Computed values

When Al2InP2Sb (#44) is calculated with PET-OMAD-S (machine-learned potential), the elastic Debye temperature θD is 313.4 K. When TlLi2AsI6 (#148) is calculated with HSE06, the elastic Debye temperature θD is 119.2 K. We ran SevenNet-l3i5 (machine-learned potential) on Sn2Ni5MnN2 (#139) and found that its elastic Debye temperature θD is 284.8 K. When Ta2AsPO10 (#115) is calculated with SevenNet-0 (machine-learned potential), the elastic Debye temperature θD is 457.9 K. When Ca6SeTe5 (#12) is calculated with PBEsol, the elastic Debye temperature θD is 261.3 K. We ran PBEsol on MgTlAsCl6 (P312) and found that its elastic Debye temperature θD is 169.1 K. We ran PBEsol on Ti2SrCa2O7 (#139) and found that its elastic Debye temperature θD is 679.6 K. We ran PBEsol on Sc2InN3 (P21/m) and found that its elastic Debye temperature θD is 674.1 K. When WTiBaO6 (#149) is calculated with PBEsol, the elastic Debye temperature θD is 339.6 K. We ran PBEsol on SrGa2Se2Te2 (Cccm) and found that its elastic Debye temperature θD is 197.6 K. We ran SOGGA11 on SrCa2O3 (P-3m1) and found that its elastic Debye temperature θD is 506.2 K. When PtLa2Te (#166) is calculated with HISS, the elastic Debye temperature θD is 174.1 K. We ran r2SCAN on AlZr2Ag (#123) and found that its elastic Debye temperature θD is 317.2 K. We ran PBEsol on SnSi5 (P2/m) and found that its elastic Debye temperature θD is 451.3 K. We ran SOGGA on Ni5Ti (#65) and found that its elastic Debye temperature θD is 503.5 K. We ran PBEsol on SrLiBi (P63/mmc) and found that its elastic Debye temperature θD is 227.7 K. When La3PS2 (#71) is calculated with PBEsol, the elastic Debye temperature θD is 324.6 K. When scandium(III) selenide (#15) is calculated with PBEsol, the elastic Debye temperature θD is 322.7 K. We ran PBEsol on Cd3Zn2Se2Te3 (R3m) and found that its elastic Debye temperature θD is 192.3 K. We ran HSE06 on AuPd2La (#123) and found that its elastic Debye temperature θD is 177.6 K. We ran PBEsol on Zn2SrBaO2S2 (#156) and found that its elastic Debye temperature θD is 302.9 K. When InRu2Hf (#225) is calculated with PBEsol, the elastic Debye temperature θD is 339.9 K. When Al3P2As (#25) is calculated with PET-OMAD-S (machine-learned potential), the elastic Debye temperature θD is 449.5 K. When Ge3C5 (P1) is calculated with PBEsol, the elastic Debye temperature θD is 576.0 K.